Calculated properties

formula  space group  case  theory  remark  result
Sr3Al2As4  C2/c  As on Al's site  r2SCAN+rVV10 with HSE06 band edges  -  free-to-bound emission linewidth at 300 K (hole capture in charge state -1) 0.39 eV
ordered Hf$_{0.25}$Zr$_{0.75}$O$_{2}$  No. 121  substitutional Nb on the Zr site, 4d site at (0, 0.5, 0.25)  HSE  -  free-to-bound emission linewidth at 300 K (hole capture in charge state 0) 0.70 eV
pyrochlore-type La$_{2}$Zr$_{2}$O$_{7}$  -  substitutional Ce on the La site  r2SCAN with HSE06 band edges  -  free-to-bound emission linewidth at 300 K (hole capture in charge state 0) 0.59 eV
GaO  P41212  Cl on O's site  r2SCAN with HSE06 band edges  -  free-to-bound emission linewidth at 300 K (hole capture in charge state -1) 0.57 eV
CaLu$_{2}$O$_{4}$  No. 62  O-site vacancy, Wyck. 4c, x/a = 0.49, y/b = 0.25, z/c = 0.29  r2SCAN with HSE06 band edges  further charges may be stable  free-to-bound emission linewidth at 300 K (hole capture in charge state +1) 0.63 eV
Rb$_{5}$LiO$_{2}$Te  No. 123  O-site vacancy  r2SCAN+rVV10 with HSE06 band edges  further charges may be stable  free-to-bound emission linewidth at 300 K (hole capture in charge state 0) 0.32 eV
CaWO$_{4}$  No. 88  substitutional Cl on the O site  r2SCAN with HSE06 band edges  further charges may be stable  free-to-bound emission linewidth at 300 K (hole capture in charge state 0) 0.63 eV
BaLu$_{2}$O$_{4}$  No. 62  O-site vacancy, Wyck. 4c, x/a = 0.07, y/b = 0.25, z/c = 0.57  r2SCAN with HSE06 band edges  further charges may be stable  free-to-bound emission linewidth at 300 K (hole capture in charge state +1) 0.55 eV
TiSnO4  Cm  N on O's site, site 2a at 0.79 0 0.45  r2SCAN with HSE06 band edges  -  photoluminescence linewidth at 300 K for recombination of a conduction-band electron with the defect in charge state 0 0.69 eV
orthorhombic SiP$_{2}$  No. 55  substitutional C on the P site, 4h site at (0.04, 0.88, 0.5)  r2SCAN+rVV10 with HSE06 band edges  -  photoluminescence linewidth at 300 K for recombination of a conduction-band electron with the defect in charge state 0 0.29 eV
W$_{2}$O$_{3}$(PO$_{4}$)$_{2}$  No. 62  H interstitial  r2SCAN with HSE06 band edges  further charges may be stable  free-to-bound emission linewidth at 300 K (hole capture in charge state 0) 0.64 eV
AlN  -  substitutional Ni on the Al site  HSE  -  photoluminescence linewidth at 300 K for recombination of a conduction-band electron with the defect in charge state 0 0.61 eV